DFT-r2SCAN gives an In atom (bonded to 6 O; 3.78 Å from the defect) at an O vacancy holding one H (charge +1; as H on metal; the missing O was bonded to 3 In; nearest metals In at 2.0 Å, In at 2.2 Å, In at 2.3 Å, Ga at 3.2 Å and Zn at 3.6 Å) in low-density non-crystalline InGaZnO₄ (mass density 4.75 g/cm³) (remark: such values missed their lab check, which had only other elements; a learned potential made the glass) a ¹¹⁵In quadrupole coupling C_Q (eQV_zz/h) of -243 MHz and an asymmetry parameter of the nuclear quadrupole interaction of 0.81.